First-principles data

compound	system	method	remark	ΔE$_{VBM}$ with respect to the wurtzite phase (aligned at anion sites) [eV]	LUMO level relative to the wurtzite phase's LUMO, aligned at the anions [eV]
cubic rocksalt (B1) AlN with lithium and vanadium substituting 4.17% and 4.17% of the cations, respectively	unstressed, disorder represented by a single Al$_{44}$Li$_2$V$_2$N$_{48}$ quasirandom cell	HSE06 on r2SCAN+rVV10 geometries	not checked against measurements	0.24	-0.48
layered hexagonal AlN alloyed with Gd (25% of the cation sublattice), flat layers imposed	unstressed, disorder represented by a single Al$_{36}$Gd$_{12}$N$_{48}$ quasirandom cell	HSE06 on r2SCAN+rVV10 geometries	not checked against measurements; 4f levels left out	1.02	-0.47
zinc blende GaN co-doped with 16.7% Mg and 8.33% Nb on the cation sites	unstressed, disorder represented by a single Ga$_{36}$Mg$_8$Nb$_4$N$_{48}$ quasirandom cell	HSE06 on r2SCAN+rVV10 geometries	not checked against measurements	0.44	-0.53
zinc blende GaN with Zn on 33.3% of the cation sites and Ta on 16.7% of the cation sites	stress-free, one quasi-random Ga24Zn16Ta8N48 cell	HSE06 on r2SCAN+rVV10 geometries	not checked against measurements	-0.21	-0.53
(Zn, O)-codoped rock-salt GaN with 8.33% of the cations replaced by Zn and 8.33% of the anions by O	unstressed, disorder represented by a single Ga$_{44}$Zn$_4$N$_{44}$O$_4$ quasirandom cell	HSE06 on r2SCAN+rVV10 geometries	not checked against measurements	0.15	-0.82
h-BN-like bulk GaN (layers kept flat) with 6.25% of the cations replaced by Be and 2.08% of the N atoms removed for charge compensation	unstressed, disorder represented by a single Ga$_{45}$Be$_3$N$_{47}$ quasirandom cell	HSE06 on r2SCAN+rVV10 geometries	not checked against measurements	0.48	-0.07
layered hexagonal (held flat) Al0.67Sc0.33N with Ge on 18.8% of the cation sites and compensating vacancies on 6.25% of the cation sites	stress-free, one quasi-random Al20Sc16Ge9N48 cell	HSE06 on r2SCAN+rVV10 geometries	not checked against measurements	0.24	0.00
AlN:Ca,Ta (25 and 12.5 cat%, respectively), layered hexagonal structure with the layers fixed flat	unstressed, disorder represented by a single Al$_{30}$Ca$_{12}$Ta$_6$N$_{48}$ quasirandom cell	HSE06 on r2SCAN+rVV10 geometries	not checked against measurements	0.06	-0.87
layered hexagonal Al$_{0.75}$Sc$_{0.25}$N, held flat, with Zr substituted on 6.25% of cation sites and 2.08% of cation sites left vacant for charge compensation	unstressed, disorder represented by a single Al$_{32}$Sc$_{12}$Zr$_3$N$_{48}$ quasirandom cell	HSE06 on r2SCAN+rVV10 geometries	not checked against measurements	0.54	-0.21
h-BN-like bulk Al$_{0.67}$Sc$_{0.33}$N (layers kept flat) with 18.8% of the cations replaced by Mg and 6.25% of the N atoms removed for charge compensation	unstressed, disorder represented by a single Al$_{23}$Sc$_{16}$Mg$_9$N$_{45}$ quasirandom cell	HSE06 on r2SCAN+rVV10 geometries	not checked against measurements	0.56	0.03
layered hexagonal Al$_{0.67}$Sc$_{0.33}$N alloyed with Y (4.17% of the cation sublattice), flat layers imposed	unstressed, disorder represented by a single Al$_{30}$Sc$_{16}$Y$_2$N$_{48}$ quasirandom cell	HSE06 on r2SCAN+rVV10 geometries	not checked against measurements	1.29	-0.68
cubic rocksalt (B1) AlN with beryllium and silicon substituting 12.5% and 12.5% of the cations, respectively	unstressed, disorder represented by a single Al$_{36}$Be$_6$Si$_6$N$_{48}$ quasirandom cell	HSE06 on r2SCAN+rVV10 geometries	not checked against measurements	0.27	0.50
rock salt Al0.75Sc0.25N with B on 2.08% of the cation sites	stress-free, one quasi-random Al35Sc12BN48 cell	HSE06 on r2SCAN+rVV10 geometries	not checked against measurements	1.02	-0.66
layered hexagonal (held flat) GaN with Ca on 12.5% of the cation sites and Si on 12.5% of the cation sites	stress-free, one quasi-random Ga36Ca6Si6N48 cell	HSE06 on r2SCAN+rVV10 geometries	not checked against measurements	0.07	-0.09
layered hexagonal (held flat) AlN with Ga on 33.3% of the cation sites	stress-free, one quasi-random Al32Ga16N48 cell	HSE06 on r2SCAN+rVV10 geometries	not checked against measurements	1.00	0.20
GaN:Sc (layered hexagonal, planarity enforced, 41.7% of cation sites, adjacent (0001) planes filled sequentially)	fully relaxed Ga$_{28}$Sc$_{20}$N$_{48}$ supercell	HSE06 on r2SCAN+rVV10 geometries	not checked against measurements	0.65	0.04